Calculated properties

Task: estimate the DFT-PBEsol result for Nb4W5Mo (P4/mmm) (-2.4% uniaxial strain along [100]).
Answer: density of states N(E) averaged over approximately EF ± 0.2 eV 0.503 states/eV per atom, strain energy per atom 11.15 meV/atom and axial stress under uniaxial loading (tensile positive) -8.953 GPa

Q: What does SevenNet-l3i5+D3(BJ) (machine-learned potential) give for SbIn3Se6 (P21/m) (remark: without LO-TO splitting)?
A: The highest phonon wavenumber at q = 0 (without LO–TO splitting) is 215 1/cm.

Q: What does optB88-vdW give for NaLaTi2O6 (R3)?
A: The volume is 11.8 Å^3/atom.

Task: estimate the SCAN+rVV10 result for ZrPt2S3Se3 (P3m1).
Answer: E_f -0.86 eV atom⁻¹

Task: estimate the DFT-PBEsol result for BaNi2O3 (Cmmm).
Answer: magnetic moment per atom 0.08 μ_B/atom

Q: What does TM give for CrPd3 (I4/mmm) (at 7.5 GPa)?
A: The density of states N(E) averaged over approximately EF ± 0.2 eV is 1.134 states/eV per atom, the spin polarization P close to the Fermi level is 45.85 % and the largest atomic spin magnetic moment is 2.748 μ_B.

Task: estimate the LAK result for Ga3PAs2 (I-4m2).
Answer: E_f -0.51 eV atom⁻¹

Q: What does DFT-HSE06 give for ordered IrBiTe0.25S0.75 (R3)?
A: The calculated energy gap is 1.04 eV.

Task: estimate the DFT-r2SCAN result for CrFe2Ni5 (I4/mmm) (remark: doubtful: it relaxed to a cell whose proportions differ from the given one's by over 8%).
Answer: volume 11.4 Å^3/atom

Q: What does DFT-PBEsol give for Gd2CoAl4Si2 (I4/mmm)?
A: The density of states N(E) averaged over approximately EF ± 0.2 eV is 0.376 states/eV per atom, the spin polarization P close to the Fermi level is -27.22 % and the largest atomic spin magnetic moment is 6.830 μ_B.

Task: estimate the DFT-PBEsol result for Na2ZnSnS4 (I-42m).
Answer: E_f -0.80 eV atom⁻¹

Task: estimate the DFT-r2SCAN result for ordered CaZr0.5Ti0.5N2 (P4mm).
Answer: volume 14.7 Å^3/atom

Task: estimate the DFT-HSE06 result for MnAs2Se2 (P-3m1) (remark: doubtful: it includes the strain energy of another functional's geometry).
Answer: E_f 0.03 eV atom⁻¹

Task: estimate the MACE-MPA-0 (machine-learned potential) result for Cr3Si-type V3Pt (ε = -3% along [111], all other strain components zero).
Answer: strain energy per atom 12.68 meV/atom and axial stress under uniaxial loading (tensile positive) -10.06 GPa

Q: What does DFT-r2SCAN give for CoTe5 (Cmmm) (remark: doubtful)?
A: The density of states N(E) averaged over approximately EF ± 0.2 eV is 0.361 states/eV per atom.

Task: estimate the DFT-PBEsol result for NaAg2YCl6 (R3) (remark: without LO-TO splitting).
Answer: highest phonon wavenumber at q = 0 (without LO–TO splitting) 263 1/cm